{"formula": "Hf₂PtS₆", "sg": "P3̄m1", "xc": "HSE06+D3(BJ)", "volume [Å^3/atom]": 19.8}
{"formula": "Ba2Mg4CoPt", "sg": "Amm2", "case": "Amm2 order with 44% unlike pairs", "xc": "HSE06 hybrid DFT", "remark": "doubtful: it includes the strain energy of another functional's geometry", "formation enthalpy [eV/atom]": -0.32}
{"formula": "FePd", "sg": "Pm3̄m", "xc": "MACE-MPA-0 (machine-learned potential)", "remark": "not the ground state; without LO-TO splitting", "highest-frequency Γ mode without LO–TO splitting [1/cm]": 178}
{"formula": "HfInLu", "sg": "P4/nmm", "xc": "DFT (PBEsol)", "calculated VBM–CBM gap [eV]": 0.00}
{"formula": "C₆H₁₈Cl₄P₂Si", "sg": "P2₁/c", "xc": "RS-DDH", "calculated VBM–CBM gap [eV]": 7.17}
{"formula": "GeZnO2", "sg": "P4mm", "xc": "r2SCAN+rVV10", "formation enthalpy [eV/atom]": -1.16}
{"formula": "Fe₆Ge₆Ni", "sg": "Immm", "xc": "SOGGA", "remark": "doubtful: it includes the strain energy of another functional's geometry", "formation enthalpy [eV/atom]": -0.16}
{"formula": "I₆RbTa", "sg": "C2/m", "xc": "MGGAC", "calculated VBM–CBM gap [eV]": 1.24}